{"formula": "monoclinic SrBaGe₄Sb₄", "sg": "P2/m", "xc": "r2SCAN", "arithmetic mean of the Voigt and Reuss shear moduli [GPa]": 22.04, "VRH-averaged elastic modulus E [GPa]": 55.60, "ΔH_mix relative to SrGe₂Sb₂ (R-3m) and BaGe₂Sb₂ (R-3m) [meV/atom]": 0.670, "νH": 0.261, "isotropic aggregate VP [km/s]": 3.482, "vt (polycrystal) [km/s]": 1.979}
{"formula": "orthorhombic AuCs₂As", "sg": "Cmcm", "xc": "PET-OMat-S+D3(BJ) (machine-learned potential)", "B0 [GPa]": 15}
{"formula": "Ba2MgH6", "sg": "Fm-3m", "case": "(111) surface, 4.6 Å film", "xc": "HSE06", "IP [eV]": 4.53}
{"formula": "Ir5In2Sn5", "sg": "I4mm", "xc": "HSE06", "remark": "doubtful: the average over energy may be far from the value at the Fermi level itself, and can even change the other way", "near-Fermi-level density of states (DOS, window half-width ≈ 0.4 eV) [states/eV per atom]": 0.334}